Within PBEsol, the mercury copper oxide HgCu₃O₂ (P2) (remark: without LO-TO splitting) is found to have a highest Γ-point phonon frequency of 678 cm⁻¹. Within LDA, CdGaSbS (R3m) is found to have an atomic volume of 26 A^3/atom. Within PET-OMAD-S+D3(BJ) (machine-learned potential), BiSeCl (P63mc) (remark: without LO-TO splitting) is found to have a highest Γ-point phonon frequency of 217 cm⁻¹. CuInAl₃GaSe₈ (R3m) was studied in PBEsol, where its lowest optical phonon frequency at Γ (imaginary shown as negative) equals 65.82 cm⁻¹. the potassium barium tin iodide K₂BaSnI₆ (R3) was studied in DD-r2SCANH, where its theoretical direct gap Eg,dir equals 4.590 eV. the barium strontium calcium nitride BaSrCa₂N₈ (P2) was studied in SevenNet-l3i5 (machine-learned potential), where its ΔEf equals -0.5 eV atom⁻¹. Within r2SCAN, LaLuCu2O2Se2 (P4mm) is found to have a lowest optical phonon frequency at Γ (imaginary shown as negative) of 47.97 cm⁻¹, a mean clamped-ion dielectric constant of 7.304 and a long-wavelength refractive index n∞ averaged over polarisation directions of 2.703. In₂B₅N₄As₃ (Cm) was studied in r2SCAN, where its theoretical band gap equals 0.0 eV.